DFT results

TM run on RuTaTi4 (C2/m) (remark: doubtful: it includes the strain energy of another functional's geometry) finished: ΔEf = -0.23 eV/atom
rev-vdW-DF2 run on VS2 (P6_3mc) finished: DOS near EF (about ±0.4 eV) = 0.610 states/eV per atom
BLYP run on InZn4Ag3La2 (P-4m2) finished: DOS near EF (about ±0.4 eV) = 0.712 states/eV per atom
r2SCAN run on (110)-oriented Cu4Pd4Mn surface (I4/mmm), film 11.1 angstroms in thickness (remark: doubtful: it includes the strain energy of another functional's geometry) finished: γ_surf = 1.57 J m⁻²